{"compound": "adsorbed SiH₂Cl₂ on the NH-terminated TiN(111) surface, with NH groups occupying all of the next N positions", "system": "non-dissociative adsorption, θ = 1.08 nm⁻²", "method": "rev-vdW-DF2", "remark": "not checked against measurements; an idealized termination", "electronic adsorption energy ΔE_ads, exothermic negative [eV]": -0.31}
{"compound": "amorphous InGaZnO4 (cooled at 270 K/ps)", "system": "Zn atom (neighbours O at 1.89, 1.90, 1.95 and 2.27 Å; nearest metal Zn at 2.97 Å; 2.9 Å from the defect) at interstitial H (charge +1; as a hydroxyl; nearest metals Ga at 2.4 Å, Zn at 2.5 Å, Zn at 2.6 Å, In at 2.9 Å and Zn at 2.9 Å)", "method": "r²SCAN", "remark": "not checked against measurements; a learned potential made the glass; includes a lasting rearrangement of the glass; without the cell's charged background, about 0.2 eV higher per unit of positive charge; with the core hole its sign may differ", "Zn 1s binding energy shift in the initial-state approximation, relative to the Zn mean in the pristine film [eV]": 0.25, "Zn 1s binding energy shift without final-state effects, relative to the same atom in the absence of the defect [eV]": 0.34}
{"compound": "Rh(110)", "method": "GGA-PBEsol", "work function φ [eV]": 4.8}
{"compound": "shorted capacitor of monoclinic (P21/c) ZrO2 (001) between Ti-ended TiN(111) electrodes", "system": "8 cation planes thick, clamped to the polar phase's lattice, twofold axis a along the polar phase's long axis, rock-salt TiN strained to fit the film, abrupt single-domain model", "method": "LDA on r2SCAN+rVV10 geometries", "remark": "not checked against measurements", "ΔE vs. the same capacitor with a polar film [meV per formula unit]": 3, "part of the energy relative to the polar capacitor that comes from the two interfaces and the field [J/m²]": 0.39}
{"compound": "H-passivated Ge(100)-2×1 surface made up of H–Ge–Ge–H dimers", "system": "band of the rock of CH3 bonded to C (the 2nd highest in wavenumber of 4 such; 3 modes per cell) at the reacting site after the step Ge-H* + Hf(NEtMe)4 → Ge-Hf(NEtMe)3* + HNEtMe, supercell cross-section 1.3 nm²", "method": "rev-vdW-DF2", "remark": "the product may have lower forms", "harmonic vibrational frequency (intensity-weighted average) [cm-1]": 875}
{"compound": "C at the Σ7 (21-30)[0001] symmetric tilt grain boundary in hcp Ru", "system": "one solute atom per 0.61 nm²", "method": "RPBE", "remark": "only its sign in r2SCAN was checked against measurements; the host has moments that may be an artifact", "Rice-Wang embrittlement energy per solute atom, signed negative for embrittlers and positive for cohesion enhancers, solute not redistributed after cleavage [eV]": -0.04}
{"compound": "the aqueous cleavage of the Si-N bond of Si(NH2)3-NHSi(CH3)3 (a cluster model of SiCN) by water (helped by H3PO4)", "system": "3 further explicit waters, etchant at 1 mol/L, associative path", "method": "ωB97M-V/SMD//B3LYP-D4", "remark": "this method missed its lab check", "relative Gibbs energy of TS4 (Si-O bond forming, 25 °C, separated reactants = 0) [kJ mol⁻¹]": -23.4, "ΔG(separated reactants → adduct Int4) at 25 °C [kJ mol⁻¹]": -56.3, "free energy of intermediate 5 (adduct) at 25 °C with respect to the separated reactants [kJ mol⁻¹]": -77.5, "Gibbs energy of the sixth transition state relative to the separated reactants (H transfer, 25 °C) [kJ/mol]": -72.2, "free energy of the sixth intermediate, an adduct, with respect to the isolated reactants at 25 °C [kJ mol⁻¹]": -96.9, "Gibbs energy of the seventh transition state relative to the separated reactants (Si-N breaks, 25 °C) [kJ/mol]": -44.9}
{"compound": "gas-phase negative ion formation via e⁻ + IrO₂(OH) → IrO(OH) + O⁻", "method": "r2SCAN-D4//ωB97X-D3(BJ)", "remark": "not checked against measurements", "thermochemical threshold at 0 K [eV]": 3.51}
{"compound": "amorphous SiO₂ surface with Si-CH₃ species at an areal density of 4.1 nm⁻²", "system": "C atom (in a molecule with no bond to the surface; bonded to H and 2 C; one of 5 alike) of intact adsorbed benzaldehyde, surface coverage 0.69 nm⁻²", "method": "PBEsol ΔSCF on r2SCAN+rVV10 geometries", "remark": "not checked against measurements; one small patch, and a learned potential made the glass; at best metastable, as a reacted form is lower", "core-level C 1s binding-energy shift (relative to C bonded to H and 2 C in gaseous benzaldehyde, 1.38 and 1.40 Å from its heavy neighbours) [eV]": -1.02}
{"compound": "HfO₂(-111) (monoclinic, chlorinated surface, 9.2 Cl/nm²)", "system": "ligand transfer Cl* + Zn(C2H5)2 → C2H5* + ZnCl(C2H5), which hands C2H5 to a top Hf atom (originally bonded to 4 O and 3 Cl), 1.31 nm^2 surface supercell", "method": "r2SCAN+rVV10", "remark": "includes the strain of a crowded layer; the saddle covers only part of the step", "Bader charge of the reacting Hf at the TS [e]": 2.56, "Bader charge of the reacting Cl at the TS [e]": -0.68, "Bader charge of the reacting Zn at the TS [e]": 0.91, "Bader charge of the reacting C at the TS [e]": -0.35}
{"compound": "amorphous Ta2O5 with 4.7 OH per nm²", "system": "reaction [C5H7O2]* + Ru(EtCp)2 → EtCp* + [C5H7O2]Ru(EtCp)* (Ru(EtCp)2 = bis(ethylcyclopentadienyl)ruthenium) at a full inhibitor layer of acetylacetone (enol) (bound by Hacac + OH* → C5H7O2* + H2O; 3.1 per nm²), 1.27 nm² cell, gas at 10 Pa", "method": "transition-state theory on HSE06-D3(BJ)//r2SCAN+rVV10", "remark": "not checked against measurements; a higher saddle may lie on the way; crowded by its periodic images; from a constrained structure, not a true saddle; one patch of a glass that a learned potential made; the constraint may raise the top; the product can fall back, so it assumes a further step that takes 1 s; the slab has a lower form; with estimated vibrations", "log10(r_net / s⁻¹) per site at 150 °C, competing reactions neglected": -47.9, "log10(r_net / s⁻¹) per site at 250 °C, competing reactions neglected": -41.6, "log10(r_net / s⁻¹) per site at 350 °C, competing reactions neglected": -37.4}
{"compound": "bare W(110)", "system": "inhibitor layer of CF3C2H4SH (bound by CF3C2H4SH → C3H4SF3* + ½ H2), 1.48 nm² cell", "method": "optB88-vdW//r2SCAN+rVV10", "remark": "r2SCAN+rVV10 missed its lab check on layers' densities and losses; its electronic state is in doubt", "reaction energy per added molecule from 0 to 0.7 per nm² [eV]": -2.40, "reaction energy per added molecule from 0.7 to 1.3 per nm² [eV]": -2.45, "reaction energy per added molecule from 1.3 to 2 per nm² [eV]": -2.62, "reaction energy per added molecule from 2 to 2.7 per nm² [eV]": -2.62, "reaction energy per added molecule from 2.7 to 3.4 per nm² [eV]": -2.65, "reaction energy per added molecule from 3.4 to 4 per nm² [eV]": -2.65}
{"compound": "amorphous In-Ga-O with In:Ga = 1:5", "system": "Ga atom (neighbours O at 1.91, 1.92, 1.94, 1.96 and 1.97 Å; nearest metal Ga at 3.15 Å; 4.36 Å from the defect) at an O vacancy (charge +1; the missing O was bonded to 4 Ga; nearest metals Ga at 1.9 Å, Ga at 2.2 Å, Ga at 2.3 Å, Ga at 2.4 Å and Ga at 3.5 Å)", "method": "HSE06 on r2SCAN geometries", "remark": "not checked against measurements; a learned potential made the glass; it may ionize in a larger cell; this method's Ga and In couplings were 30 to 70% too small in two measured radicals; the isotropic part lacks core polarization; this form is never the stable one in HSE06", "⁶⁹Ga isotropic hyperfine coupling constant [MHz]": 158, "principal hyperfine parameter A_ii(⁶⁹Ga), smallest by absolute value [MHz]": 155, "⁶⁹Ga hyperfine principal value (intermediate in magnitude) [MHz]": 156, "principal value of A(⁶⁹Ga) with the largest magnitude [MHz]": 164}
{"compound": "monolayer MoS2, after replacing 8.6 S per nm² by Cl", "system": "removal of one surface atom as SCl2(g), 1.40 nm² cell", "method": "HSE06//r2SCAN+rVV10", "remark": "not checked against measurements; a rebuilt layer, which a real surface needn't reach; an upper bound", "lowest removal energy found among the sites, with any ligands supplied by the surface [eV]": 7.26}
{"compound": "parallel-oriented MoSe₂ bilayer during a lateral shift of its top layer from AbA BcB to AbA CaC stacking", "system": "stacking notation starts at the bottom, capitals mark anions", "method": "rev-vdW-DF2", "remark": "not checked against measurements", "fixed lattice constant (a = a_monolayer) [angstrom]": 3.294, "shift in the vacuum electrostatic potential step, Δ(V_above − V_below) [mV]": 109.0, "switchable P_2D (half the absolute change in vertical dipole per area) [pC/m]": 0.483, "2D stiffness coefficient C11 of a single layer [N/m]": 115.6, "2D stiffness coefficient C12 of a single layer [N/m]": 25.0}
{"compound": "He–Mn pair (neutral atoms, isolated)", "system": "lowest state found, referenced to the free atoms", "method": "scalar-relativistic Hartree-Fock", "remark": "not checked against measurements", "interaction energy at a separation of 2 Å [eV]": 0.911, "interaction energy at a separation of 2.2 Å [eV]": 0.623, "interaction energy at a separation of 2.4 Å [eV]": 0.424, "interaction energy at a separation of 2.6 Å [eV]": 0.285, "interaction energy at a separation of 2.8 Å [eV]": 0.190, "interaction energy at a separation of 3 Å [eV]": 0.125}
{"compound": "reaction Si2H6* → SiH3SiH2* + H* on Si-terminated tetragonal MoSi2(112) precovered with 4.0 N(CH3)2 per nm²", "system": "cell cross-section 1.24 nm^2", "method": "harmonic transition-state theory on RPBE//rev-vdW-DF2", "remark": "the barrier may be too high, as the path starts above the reactants' lowest state; the saddle is mainly another motion than the bond's breaking", "300 °C reverse rate constant per site at unit coverages, log10(k/s⁻¹)": -3.4, "common logarithm of the reaction probability per surface collision from the gas phase at 300 °C, layer blocking not included": -24.5}
{"compound": "amorphous Si₃N₄ surface with 4.3 NH₂ nm⁻² and 4.3 NH nm⁻²", "system": "reaction [C2F3O2]* + HfCl4 → Cl* + [C2F3O2]HfCl3 at a full inhibitor layer of CF3COOH (bound by CF3COOH + NH2* → C2O2F3* + NH3; 3.4 per nm²), less one molecule per cell,, 1.16 nm² supercell, gas pressure 10 Pa", "method": "transition-state theory on HSE06-D3(BJ)//r2SCAN+rVV10", "remark": "not checked against measurements; its edge-sharing tetrahedra may be unusually reactive; one patch of a glass that a learned potential made; the slab has a lower form; with estimated vibrations", "log10[k(250 °C)/s⁻¹] for the adsorbed precursor state reacting": -6.4}
{"compound": "AlMe3 adsorbed on bare Si(100), with buckled dimers (p(2×2))", "system": "coverage 0.85 per nm², reacted: split into AlC2H6 (on Si) and CH3 (on Si), 1 Al-C bond opened", "method": "rev-vdW-DF2//r2SCAN+rVV10", "remark": "the same calculation in r2SCAN+rVV10 missed its lab check", "reactive adsorption energy (against half a free Al2Me6 molecule) [eV]": -2.14}
{"compound": "amorphous mixed oxide of indium, gallium and zinc in the atomic proportions 2:1:3", "system": "Ga atom (with a share of the trapped electrons; neighbours O at 1.88, 1.94, 1.95 and 2.14 Å; nearest metal In at 2.80 Å; 1.66 Å from the defect) at an O vacancy (charge 0; the missing O was bonded to 1 In, 1 Ga and 2 Zn; nearest metals Ga at 1.7 Å, In at 1.9 Å, Zn at 2.0 Å, Zn at 2.6 Å and Ga at 2.8 Å)", "method": "r²SCAN", "remark": "a learned potential made the glass; it may ionize in a larger cell", "defect-induced increase in the s-electron population of the atom's sphere": 0.06}
{"compound": "amorphous In-Ga-Zn oxide (In:Ga:Zn = 1:1:2)", "system": "O atom (neighbours Ga at 1.89 Å (which has 4 O), Zn at 1.98 Å (4 O), In at 2.03 Å (4 O)), defect-free, quenched sample 4", "method": "HSE06 ΔSCF on r2SCAN geometries", "remark": "not checked against measurements; a learned potential made the glass", "O 1s XPS binding energy shift vs. the mean over O atoms in the defect-free film [eV]": 0.31}
{"compound": "aqueous [Fe(H3SiO4)(OH)(H2O)4]⁺", "system": "octahedral, sextet, ligand bound by 1 O, protonated at O ×3; ligand, in any protonation state: silicate", "method": "ωB97M-V/SMD//B3LYP-D4 with no outer waters", "Fe-O(ligand) bond order (Wiberg)": 0.47, "Wiberg bond order of the Fe–hydroxide bond": 0.61, "minimum iron–water Wiberg bond index": 0.15, "highest Wiberg bond index (WBI) between Fe and a coordinated water molecule": 0.20}
{"compound": "gaseous NbO2Cl", "system": "name: chlorodioxoniobium", "method": "ωB97X-D3(BJ)", "zero-point vibrational energy (ZPVE) [eV]": 0.195}
{"compound": "gas-phase dissociative ionization e⁻ + NMe2 → NMe⁺ (rearranged) + CH3 + 2 e⁻", "system": "parent molecule: dimethylaminyl radical", "method": "PBE0-D3(BJ)//ωB97X-D3(BJ)", "remark": "not checked against measurements", "thermochemical threshold at 0 K [eV]": 10.70}